Calculated properties

CaHfO3 in R3c; PBEsol0; calculated minimum direct energy gap: 7.139 eV